DFT results

sodium aluminum selenide NaAlSe2 [I-42d], (110) facet, t_film = 7.0 Å; rev-vdW-DF2; electron affinity: 3.10 eV
SrSiO3 [Pna2_1], (010) facet, t_film = 5.6 Å; r²SCAN+D3(BJ)-ATM; electron affinity: 1.07 eV
AlSCl, neutral S monovacancy in a sheet, supercell of 36 atoms; HSE06 (remark: doubtful); electron affinity: 4.93 eV
InZnAsSe [R3m], (11-20) facet, t_film = 16.7 Å; rVV10; electron affinity: 4.56 eV